1. In3GaSe3S [P3m1], +3% biaxial strain in the (0001) plane: LDA E_strain 11.50 meV atom⁻¹, average in-plane stress (tensile positive) 2.245 GPa